ordered Ba₃Mo₀.₅W₁.₅O₉ [R3, #146]; HSE06; ΔH_mix relative to Ba₃W₂O₉ (R3̄c) and Ba₃Mo₂O₉ (R3̄c): -0.658 meV per atom